In experiments on Mg2Ge (Fm-3m), the Debye temperature is 488 K. Within r²SCAN, antifluorite Mg2Ge is found to have a longitudinal sound velocity v_l (polycrystalline) of 6.272 km/s, a v_t (polycrystal) of 3.996 km/s and a Θ_D (elastic) of 471.1 K.